Simulation summary

Calculations on an O atom (bonded to 1 In, 1 Ga and 2 Zn; 3.46 Å from the defect) at an O vacancy (charge 0; the missing O was bonded to 2 In, 1 Ga and 1 Zn; nearest metals Ga at 1.4 Å, In at 2.0 Å, Zn at 2.5 Å, In at 2.7 Å and Zn at 3.2 Å) in InGaZnO4 in the amorphous state with DFT (r2SCAN) (remark: such values missed their lab check; a learned potential made the glass) yield a nuclear quadrupole coupling constant C_Q of ¹⁷O of 3.10 MHz and an EFG tensor asymmetry of 0.89.